Simulation summary

At the r2SCAN on r2SCAN+rVV10 geometries level, a C atom (in C9H16HfN2; bonded to H, 2 C and Hf; one of 5 alike) of the adsorbed product of the step O-Hf(C5H5)(NMe2)2* + H → O-Hf(C5H5)(NMe2)(NMeCH2)* + H2 (earlier: HfCp(NMe2)3 binds at O-H and loses NMe2 as HNMe2) on (101) surface of α-cristobalite SiO$_{2}$ with a single-silanol density of 4.9 nm⁻² (surface concentration Γ = 0.61 nm⁻²) (remark: the product may have lower forms) shows a Bader charge of C (ground state) of -0.19 e, a Bader charge of C (with the core hole, counting its charge) of -1.29 e, an adsorbate's gain of Bader electrons with the core hole (which overstates the charge transfer) of 0.09 and a range of the initial-state C 1s shifts over the like atoms (highest less lowest) of 0.07 eV.